- Sn3GeO8 (space group Immm), As substitutional on O (site 3 of 3), 1 in 16: HSE06 hybrid DFT (remark: doubtful) net spin moment of the cell 0.007 μB, largest spin moment on one atom 0.001 μB
- In4GaP2As3 (space group Cm), neutral missing As atom (site 2 of 3), 30-atom cell: DFT (PBE) (remark: doubtful) net spin moment of the cell 0.000 μB, largest spin moment on one atom 0.000 μB
- Sc3AlN4 (space group P-43m), neutral N vacancy, 32-atom cell: DFT (PBEsol) (remark: doubtful) net spin moment of the cell 0.397 μB, largest spin moment on one atom 0.039 μB
- Cs2LiInCl4 (space group P4mm), S substitutional on Cl (next to 1 Li), 1 in 16: PBE+D3 net spin moment of the cell 1 μB, largest spin moment on one atom 0.774 μB
- ZrSiO4 (space group C2), Ga substitutional on Si, 25% Ga: r2SCAN meta-GGA net spin moment of the cell 1 μB, largest spin moment on one atom 0.405 μB
- LiCuBr2 (space group Pmn21), Cd substitutional on Cu, 25% Cd: DFT (PBEsol) (remark: doubtful) net spin moment of the cell 0.439 μB, largest spin moment on one atom 0.117 μB
- Li2ClBr (space group P4/mmm), neutral H interstitial, 32-atom cell: PBE+D3(BJ) net spin moment of the cell 1 μB, largest spin moment on one atom 0.314 μB
- ilmenite-type MnGeO3 (space group R-3), neutral H interstitial, 40-atom cell: DFT (PBEsol) net spin moment of the cell 0.927 μB, largest spin moment on one atom 4.391 μB
- CaS (space group R-3m), neutral Ca vacancy, under +1.2% of biaxial strain in the (111) plane, 32-atom cell: DFT (PBE) (remark: doubtful: the moment doesn't fit the electron count, so bands are partly filled on this k-mesh) net spin moment of the cell 1.458 μB, largest spin moment on one atom 0.097 μB
- Sr2GaVO6 (space group Fm-3m), Cl substitutional on O, 1 in 24: DFT (PBEsol) net spin moment of the cell 1 μB, largest spin moment on one atom 0.977 μB
- HfTiO4 (space group P-421m), vanadium substitutional on Ti, 1 in 4: DFT-LDA net spin moment of the cell 1 μB, largest spin moment on one atom 0.828 μB
- ScGa2AlN4 (space group P-42m), Cd substitutional on Al, 1 in 4: PW91 net spin moment of the cell 0.993 μB, largest spin moment on one atom 0.103 μB
- GeSi3O8 (space group C2), Ga substituting for Si (site 2 of 2), 1 in 6: DFT (PBE) net spin moment of the cell 0.999 μB, largest spin moment on one atom 0.135 μB
- WZ AlAs, neutral missing As atom, 36-atom cell: DFT (PBE) (remark: doubtful) net spin moment of the cell 0.188 μB, largest spin moment on one atom 0.010 μB
- B1 PbS, Ga substitutional on Pb, 1 in 16: r2SCAN meta-GGA (remark: doubtful) net spin moment of the cell 0.407 μB, largest spin moment on one atom 0.109 μB
- SnGe2Si3N8 (space group C2), In substituting for Si (site 2 of 2), 1 in 6: r2SCAN meta-GGA net spin moment of the cell 1 μB, largest spin moment on one atom 0.397 μB